DFT results

monoclinic AlCrW2O8 (Cm, no. 8) by r2SCAN+U → ρ_calc 7.68 g/cm³, energy relative to competing phases 6 meV per atom